cyclo[C(CCH)CHCHCHCHCH] adsorbed on Mo(110) was studied in detailed balance with unit sticking on optB88-vdW//rev-vdW-DF2 (remark: the same calculation in rev-vdW-DF2 missed its lab check on binding energies), where its log10 of the rate constant for desorption in s⁻¹ at 200 °C equals -36.5, its log10 of the rate constant for desorption in s⁻¹ at 300 °C equals -26.7 and its log10 of the rate constant for desorption in s⁻¹ at 400 °C equals -19.9.
SiCl3OH on (110)-oriented tetragonal MoSi2 with a mixed Mo/Si terminating layer was studied in detailed balance with unit sticking on optB88-vdW//rev-vdW-DF2 (remark: the same calculation in rev-vdW-DF2 missed its lab check on binding energies), where its log10 of the rate constant for desorption in s⁻¹ at 200 °C equals -1.1, its log10 of the rate constant for desorption in s⁻¹ at 300 °C equals 2.0 and its log10 of the rate constant for desorption in s⁻¹ at 400 °C equals 4.1.
H2 adsorbed on Ru(0001) was studied in detailed balance with unit sticking on rev-vdW-DF2 (remark: this method missed its lab check on binding energies), where its log10 of the rate constant for desorption in s⁻¹ at 200 °C equals 9.1, its log10 of the rate constant for desorption in s⁻¹ at 300 °C equals 9.9 and its log10 of the rate constant for desorption in s⁻¹ at 400 °C equals 10.5.